With r2SCAN meta-GGA, we obtain for Ti4AuC2As (space group P-6m2) an atomic volume of 13.6 A^3/atom.